1. C1 Mg1 Sc3 (space group Cmmm): r²SCAN volume 19.9 Å³ per atom
2. CsK2AsO4 (space group I-42m), +1% uniaxial strain along [110]: HSE06 mean electron mass 0.43 electron masses